{"compound": "amorphous In-Ga-Zn oxide (In:Ga:Zn = 1:4:1)", "system": "O atom (bonded to 1 In and 2 Ga at 1.84 to 2.05 Å), defect-free, quenched sample 8", "method": "HSE06 on r2SCAN geometries", "remark": "such values missed their lab check; a learned potential made the glass", "¹⁷O NMR quadrupolar coupling parameter C_Q [MHz]": 5.22}
{"compound": "amorphous In-Ga-Zn oxide (In:Ga:Zn = 3:2:1)", "system": "O atom (bonded to 2 In and 1 Ga; to 3 In and 1 Ga without the defect; 2.58 Å from the defect) at an O vacancy (charge +2; the missing O was bonded to 4 In; nearest metals In at 2.3 Å, In at 2.5 Å, In at 2.6 Å, In at 2.9 Å and In at 3.2 Å)", "method": "LAK on r2SCAN geometries", "remark": "such values missed their lab check; a learned potential made the glass", "¹⁷O NMR quadrupolar coupling parameter C_Q [MHz]": 3.47}
{"compound": "amorphous In-Ga-Zn oxide (In:Ga:Zn = 1:1:4)", "system": "O atom (bonded to 1 Ga and 2 Zn; 3.23 Å from the defect) at an O vacancy holding one H (charge -1; as H on metal; the missing O was bonded to 1 Ga and 2 Zn; nearest metals Zn at 1.4 Å, Ga at 1.8 Å, Zn at 2.0 Å, Zn at 3.4 Å and In at 3.6 Å)", "method": "LAK on r2SCAN geometries", "remark": "such values missed their lab check; a learned potential made the glass; it may ionize in a larger cell; metals trap two of the electrons, and in HSE06 such forms are almost never as stable as charge +1", "¹⁷O NMR quadrupolar coupling parameter C_Q [MHz]": 5.20}
{"compound": "amorphous indium zinc oxide with an atomic In:Zn ratio of 1:2", "system": "O atom (bonded to 1 In and 2 Zn at 1.88 to 2.07 Å), no defects, quench #6", "method": "HSE06 on r2SCAN geometries", "remark": "such values missed their lab check; a learned potential made the glass", "¹⁷O NMR quadrupolar coupling parameter C_Q [MHz]": 4.18}
{"compound": "amorphous phase of In-Ga-Zn-O with 10:1:1 cation stoichiometry", "system": "O atom (bonded to 3 In and 1 Ga; 3.62 Å from the defect) at an O vacancy with one H 3.3 Å away (charge -1; as H on metal; the missing O was bonded to 2 Ga and 1 Zn; the metals nearest to the vacant site are Ga at 1.6 Å, In at 2.0 Å, Ga at 2.2 Å, Zn at 3.3 Å and In at 3.7 Å)", "method": "HSE06 on r2SCAN geometries", "remark": "such values missed their lab check; a learned potential made the glass; it may ionize in a larger cell; metals trap two of the electrons, and in HSE06 such forms are almost never as stable as charge +1; includes a lasting rearrangement of the glass", "¹⁷O NMR quadrupolar coupling parameter C_Q [MHz]": 1.99}
{"compound": "amorphous In-Ga oxide (In:Ga = 2:1)", "system": "O atom (bonded to 2 In and 2 Ga; 2.86 Å from the defect) at an O vacancy (charge 0; the missing O was bonded to 2 In and 1 Ga; nearest metals Ga at 1.6 Å, In at 2.0 Å, In at 2.6 Å, In at 3.1 Å and In at 3.4 Å)", "method": "HSE06 on r2SCAN geometries", "remark": "such values missed their lab check; a learned potential made the glass", "¹⁷O NMR quadrupolar coupling parameter C_Q [MHz]": -3.46}
{"compound": "amorphous gallium zinc oxide with an atomic Ga:Zn ratio of 5:1", "system": "O atom (bonded to 3 Ga; 2.66 Å from the defect) (the higher in coupling of 2 such) at an O vacancy holding two H (charge 0; as two H on metals; the missing O was bonded to 3 Ga; nearest metals Ga at 1.7 Å, Ga at 1.9 Å, Ga at 2.3 Å, Ga at 3.3 Å and Ga at 3.4 Å)", "method": "HSE06 on r2SCAN geometries", "remark": "such values missed their lab check; a learned potential made the glass", "¹⁷O NMR quadrupolar coupling parameter C_Q [MHz]": 6.42}
{"compound": "amorphous phase of In-Ga-Zn-O with 1:1:2 cation stoichiometry", "system": "O atom (bonded to 2 Ga and 1 Zn; 3.16 Å from the defect) at an O vacancy (charge 0; the missing O was bonded to 2 Ga and 1 Zn; nearest metals Zn at 1.5 Å, Ga at 1.8 Å, Ga at 2.1 Å, Zn at 3.1 Å and Zn at 3.3 Å)", "method": "LAK on r2SCAN geometries", "remark": "such values missed their lab check; a learned potential made the glass; includes a lasting rearrangement of the glass", "¹⁷O NMR quadrupolar coupling parameter C_Q [MHz]": 4.38}